First-principles data

1. alpha-quartz silica, complex formed by an O self-interstitial and C substituting for Si (Oᵢ–C_Si), charge +1, spin 1/2, about C1 symmetry, nucleus: Si with 4 O at 1.61 Å, 3.2 Å from the atom with the most spin: HSE06 (remark: the isotropic part lacks core polarization) isotropic hyperfine interaction with the ²⁹Si nucleus 0.36 MHz, anisotropic part b of the silicon-29 hyperfine interaction (where A∥ = a + 2b) -0.36 MHz
2. InGaZnO₄ (amorphous, low density, 4.75 g/cm³), O atom (neighbours Ga at 1.79 Å (which has 4 O), In at 2.09 Å (5 O), In at 2.21 Å (4 O); 2.82 Å from the defect) at an O vacancy (charge 0; the missing O was bonded to 1 In, 1 Ga and 1 Zn; nearest metals In at 1.5 Å, Zn at 1.7 Å, Ga at 2.7 Å, Zn at 2.9 Å and Zn at 3.5 Å), broadening width 1 eV, energies corrected to reproduce the experimental peak in ZnO: r²SCAN with half a core hole (remark: such values missed their lab check; a learned potential made the glass; includes a lasting rearrangement of the glass) O K-edge XANES peak energy (peak 5 of 5) 541.6 eV
3. W in place of one Ru atom in the top plane of the Ru(0001) surface: BEEF-vdW on rescaled rev-vdW-DF2 geometries (remark: the same calculation in rev-vdW-DF2 missed its lab check on pure metals) energy to replace one ruthenium atom with tungsten using the elemental solids as reservoirs -0.06 eV, energy of segregation from the corresponding site 4.2 Å deep to this site (negative if favorable) 0.13 eV